First-principles data

HSE06 run on Ga₂AlB₅N₈ (Pm), neutral N-site vacancy (V(N)) (site 5 of 8), 32-atom simulation cell (remark: doubtful) finished: calculated widest band gap in the vicinity of the Fermi level = 1.335 eV, cell spin magnetic moment = 0.500 μ_B, maximum site-projected spin moment = 0.147 μ_B
HSE06 run on Ti₅Te₄ (I4/m) finished: electronic density of states near the Fermi level (within about 0.2 eV) = 0.515 states/eV per atom